| compound | space group | case | method | remark | result |
|---|---|---|---|---|---|
| Sn3S4Se2 | C2/m | - | rev-vdW-DF2 | - | energy of formation -0.45 eV/atom |
| TiWCu | P4/nmm | - | r2SCAN+D3(BJ) | - | volume 14.3 Å³/atom |
| Zr4IrPt7Ag4 | C2 | far pair | optB88-vdW | - | density of states within about 0.4 eV of the Fermi level 0.382 states/eV per atom |
| MnTiO4 | I-4m2 | (100) face, 5.6 Å thin film | PBEsol+DMFT | - | calculated band gap 0.85 eV |
| CoLiNa2H6 | Fm-3m | (110) face, 4.9 Å thin film | LDA | - | ionization energy 4.09 eV |
| ZnIr3V2 | P4/mmm | - | PBEsol | - | volume 13.5 Å³/atom |
| RuFeP4 | P2/m | - | N12 | doubtful: the gap is so narrow that the bands may be inverted | mean electron mass 1.30 m_e |
| CuYBC | P4/nmm | cobalt substituting for copper, 1 in every 8 substituted | LDA | doubtful: it includes the strain energy of another functional's geometry | substitution energy -0.41 eV |
| PtMo12Si3 | Pmmm | - | r2SCAN | - | density of states within about 0.4 eV of the Fermi level 0.493 states/eV per atom |
| GaHf3N | Cmcm | - | PET-OMAD-S (machine-learned potential) | without LO-TO splitting | top optical phonon 520 cm-1 |
| CuGe2P3 | Imm2 | - | MS1 | - | density of states within about 0.2 eV of the Fermi level 0.031 states/eV per atom |
| ordered YPTe0.5Se0.5 | P-1 | - | BLYP | doubtful: it includes the strain energy of another functional's geometry | energy of formation -1.18 eV/atom |
| SrO3 | Aea2 | (100) face, 11.7 Å thin film | r2SCAN | - | ionization energy 4.30 eV |
| PbPt5Si | P4/mmm | aluminum substituting for silicon, 1 in every 4 substituted | HSE06 | - | density of states within about 0.4 eV of the Fermi level 0.198 states/eV per atom |
| FeCaPN | P4/nmm | cadmium substituting for calcium, 1 in every 8 substituted | HSE06 | - | density of states within about 0.4 eV of the Fermi level 0.214 states/eV per atom |
| NiPd | P3m1 | (11-20) face, 5.3 Å thin film | r2SCAN | - | density of states within about 0.2 eV of the Fermi level 0.740 states/eV per atom; spin polarisation near the Fermi level -56.00 %; largest spin moment on one atom 1.155 μB |
| tetragonal scheelite bismuth vanadium tetraoxide | - | zinc substituting for bismuth, 1 in every 4 substituted | r2SCAN | - | substitution energy 2.31 eV |
| U2Ir2In | P4/mbm | - | r2SCAN | doubtful | volume 21.2 Å³/atom |
| AuPtW | P4/nmm | (100) face, 6.9 Å thin film | r2SCAN | - | work function 4.83 eV |
| Cd3Zn2Te5 | I-4m2 | - | r2SCAN+D3(BJ)-ATM | - | mean electron mass 0.10 m_e |
| ordered Pb3CdSe0.5Te3.5 | Pm | neutral oxygen at an interstitial site, vs. pure elements, 32 atoms/cell | MS0 | doubtful: it includes the strain energy of another functional's geometry | defect formation energy -0.86 eV |
| ordered SrPd2P0.5Sb1.5 | P-4m2 | tin substituting for antimony (4-fold site), 1 in every 12 substituted | OFR2 | doubtful: it includes the strain energy of another functional's geometry | substitution energy 0.20 eV |
| La3SnSb2 | Immm | (100) surface, 9.0 Å film | r2SCAN | - | density of states within about 0.2 eV of the Fermi level 0.359 states/eV per atom |
| GeCu2O4 | C2/c | zinc substituting for germanium, 1 in every 4 substituted | PBEsol | doubtful: it relaxed to a cell whose proportions differ from the given one's by over 8% | substitution energy 2.06 eV |
| Ga2Cu3Pd3 | Pmmm | neutral palladium-on-gallium antisite defect, 32-atom supercell | vdW-DF3-opt1 | - | density of states within about 0.4 eV of the Fermi level 0.277 states/eV per atom |
| Ag12InSn3 | P4/mmm | - | HSE06 | - | density of states within about 0.4 eV of the Fermi level 0.278 states/eV per atom |
| perovskite gadolinium orthochromite | - | fluorine substituting for oxygen (4-fold site), 1 in every 24 substituted | PBEsol | not the ground state | net spin moment of the cell 79 μB; largest spin moment on one atom 6.843 μB |
| Ca6O5F | C2/m | (010) face, 15.2 Å thin film | SevenNet-0 (machine-learned potential) | - | surface energy 0.72 J/m2 |
| CsCl-type CoSi | Pm-3m | Zn substituting for Co, 3.12% Zn | PBEsol | - | density of states within about 0.4 eV of the Fermi level 0.701 states/eV per atom; spin polarisation near the Fermi level -28.97 %; net spin moment of the cell 12.03 μB; largest spin moment on one atom 0.500 μB |
| ordered W0.25Mo0.75Se0.5Te1.5 | Cm | neutral tungsten-on-molybdenum antisite defect (site 2 of 3), 24-atom supercell | BEEF-vdW | - | calculated widest gap near the Fermi level 0.635 eV; calculated gap between filled and empty levels 0.635 eV |
| L12 Cu3Au | - | scandium substituting for copper, 1 in every 24 substituted | r2SCAN+SOC | - | density of states within about 0.4 eV of the Fermi level 0.302 states/eV per atom |
| La6GeSe5 | C2/m | phosphorus substituting for selenium (site 3 of 3), 1 in every 15 substituted | PBEsol | - | substitution energy 0.71 eV |